formula, space group, system, theory, remark, result
ordered Cd₀.₄Zn₀.₆O, Imm2, "Ga replacing Cd, 1 in 6", r²SCAN, -, lattice parameter a 3.338 Å; b-axis length 16.76 Å; cell length c 4.706 Å; mean distance between the dopant and its 4 nearest neighbours 1.883 Å; change in average atomic volume -1.691 %
ordered Hf₀.₈Ti₀.₂N, I4/m, -, r2SCAN-L, doubtful: it includes the strain energy of another functional's geometry, formation energy per atom -1.87 eV/atom